[DFT (r2SCAN)] amorphous In-Ga-Zn-O (In:Ga:Zn = 1:4:1), O atom (bonded to 1 In, 1 Ga and 1 Zn; to 2 In and 1 Ga without the defect; 3.62 Å from the defect) at interstitial H (charge -1; as a hydroxyl; nearest metals Ga at 2.4 Å, Ga at 2.5 Å, Ga at 2.6 Å, Ga at 3.0 Å and In at 3.1 Å) (remark: such values missed their lab check; a learned potential made the glass; metals trap two of the electrons, and in HSE06 such forms are almost never as stable as charge +1): ¹⁷O quadrupolar coupling constant C_Q = 4.94 MHz, EFG asymmetry parameter η = 0.15
[HSE06 ΔSCF on r2SCAN geometries] alpha-alumina (space group R-3c), nearest-neighbor Cu(i)–Zn(Al) pair, charge 0, atom: Al with 6 O at 1.78 to 2.17 Å and 1 Cu at 2.17 Å, 2.2 Å from the defect (remark: such values missed their lab check, which had only other elements): Al 2p core-electron binding energy shift (ΔCEBE) relative to the pristine lattice = -0.20 eV
[rev-vdW-DF2//r2SCAN+rVV10] SiMe3Cl adsorbed on α-quartz SiO2(0001) with 9.7 F per nm², non-dissociative adsorption, θ = 0.70 nm⁻² (remark: not checked against measurements): electronic adsorption energy ΔE_ads, exothermic negative = -0.26 eV
[DFT (LDA)] perovskite BaTiO3 with 4 Ba replaced by Na and 4 Ti by Nb in a supercell of 8 formula units, one SQS realization, cell and ions fully relaxed at 0 GPa, Cc, axes apc ≤ bpc ≤ cpc (remark: not checked against measurements): unit-cell dimension a = 3.923 Å, cell length b = 3.950 Å, c = 3.950 Å, volume per formula unit = 61.21 Å^3, average bond angle at the anions bridging octahedra = 172.9 °, maximum absolute deviation of the lattice angles α, β, γ from 90° = 0.4 °
[TASK on r2SCAN+rVV10 geometries] Zr-substituted 2H-MoS2 (P63/mmc, 2% of Mo replaced, N_Zr = 3.7×10²⁰ cm⁻³), layered bulk crystal, periodic neutral dopants, pristine r2SCAN+rVV10 cell, no SOC (remark: not checked against measurements; its carriers just fill a band of the ordered array, and might be free in a random alloy): energy of the conduction valley at K relative to the valley between Γ and K (undoped host) = -0.072 eV, change on doping in the energy of the conduction valley at K relative to the valley between Γ and K = 0.015 eV
[rev-vdW-DF2//r2SCAN+rVV10] β-Si3N4(0001) with 6.0 NH2 and 6.0 NH per nm², after adsorbing 1.3 HF per nm², removal of one surface atom as NH3(g), 1.50 nm² cell (remark: not checked against measurements; an upper bound): energy required for removal at the least strongly held site found, any ligands being taken from the surface = 0.30 eV
[LAK on r2SCAN geometries] amorphous In-Ga-Zn-O (In:Ga:Zn = 3:2:1), In atom (bonded to 5 O; to 6 O without the defect; 2.94 Å from the defect) at interstitial H (charge -1; as H on metal; nearest metals In at 1.8 Å, Ga at 2.4 Å, Ga at 2.9 Å, In at 2.9 Å and Zn at 3.0 Å) (remark: such values missed their lab check, which had only other elements; a learned potential made the glass; usually not the lowest form at this charge): C_Q(¹¹⁵In) = 235 MHz
[ωB97M-V//ωB97X-D3(BJ)] gaseous Cu(hfac)2, name: bis(hexafluoroacetylacetonato)copper (remark: not checked against measurements; the double hybrid and the other functionals disagree): E(neutral) − E(anion) with both at the neutral equilibrium geometry = 2.03 eV
[r2SCAN+rVV10] ZrCl4 adsorbate on fluorinated anatase TiO2(001), σ(terminal F) = 4.7 nm⁻², non-dissociative adsorption, θ = 0.78 nm⁻² (remark: the real surface's reconstruction is left out): minimum Cl-Ti distance between adsorbate Cl and surface Ti = 2.42 Å, minimum Zr-O distance between adsorbate Zr and surface O = 2.11 Å, maximum adsorption-induced Zr–Cl bond length change = 0.312 Å
[ωB97M-V/SMD//B3LYP-D4] the first transition state in the aqueous cleavage of the Si-N bond of Si(OH)F2-NHSiH3 (a cluster model of silicon nitride) by F⁻ with NH4⁺, 3 further explicit waters, etchant at 1 mol/L, its parts already together, associative path; at this point: Si-F forms: Wiberg bond index of the Si–N bond to the leaving group = 0.80, q_IAO(central Si) = 1.96 e, leaving N atom charge (IAO) = -1.21 e, Wiberg bond index (WBI) for the incipient Si–F bond = 0.15
[one-shot HSE06 on r2SCAN+rVV10 orbitals and geometries] substrate-free TiO2 film (tetragonal rutile, P42/mnm) with (110) orientation and 6 layers of cations, p(2×1), clean surfaces, 1 Y on Ti sites plus 1 H interstitial per 38 Å², dopants in the central layers (remark: not checked against measurements; the k-mesh can miss a band edge): IP (surface with the higher vacuum level) = 8.41 eV, ionisation potential referenced to the lower of the two faces' vacuum levels = 7.97 eV
[HSE06 ΔSCF on r2SCAN geometries] amorphous InGaZnO4 (cooled at 3 K/ps), Ga atom (neighbours O at 1.82, 1.95 and 1.98 Å; H at 1.56 Å; nearest metal Zn at 3.08 Å; 1.56 Å from the defect) at an O vacancy holding one H (charge -1; as H on metal; the missing O was bonded to 3 Ga; nearest metals Ga at 1.7 Å, Ga at 2.0 Å, Ga at 2.2 Å, Ga at 3.0 Å and Zn at 3.3 Å) (remark: not checked against measurements; a learned potential made the glass; metals trap two of the electrons, and in HSE06 such forms are almost never as stable as charge +1; without the cell's charged background, about 0.2 eV higher per unit of positive charge): core-electron binding energy shift ΔCEBE of Ga 2p from the Ga mean in the defect-free film = -0.37 eV